AuBiPb₃S₅ in Cm by r2SCAN with spin-orbit coupling → VB-edge spin splitting Δv from r2SCAN 23 meV, r²SCAN linear spin-splitting constant α_VBM 0.53 eV Å, relative weight of the Rashba component in the r2SCAN valence-band-edge spin texture 87 %, r2SCAN share of the spin texture along one axis near the VBM 74 %, overall single-axis fraction of the VBM spin texture (r2SCAN) 73 %